Calculated properties

gas-phase dissociative ionization e⁻ + tmeda → CH3NCH2CH2N(CH3)2 + CH3⁺ + 2 e⁻, parent molecule: tetramethylethylenediamine / ωB97M-V//ωB97X-D3(BJ) / thermodynamic threshold (T = 0 K) 12.99 eV